Computed values

Crystal & Symmetry & Theory & Cell length a [Å] & c-axis lattice parameter [Å] & Theoretical density [g/cm3] & Average nearest-neighbor distance [Å] \\
\hline
trigonal HgZnOS & P3m1, trigonal & PBEsol & 3.574 & 6.428 & 7.335 & 2.188 \\